Calculations on the 10 O atoms (those within 4 Å of the defect) at an O vacancy (charge 0; the missing O was bonded to 1 Ga and 2 Zn; nearest metals Ga at 1.4 Å, Zn at 1.6 Å, Zn at 2.4 Å, Zn at 3.2 Å and In at 3.5 Å) in amorphous InGaZnO4 of low density (5.24 g/cm³) with DFT (r2SCAN) (remark: not checked against measurements; a learned potential made the glass) yield a mean O 1s binding energy shift in the initial-state approximation, relative to the same atoms without the defect of -0.05 eV.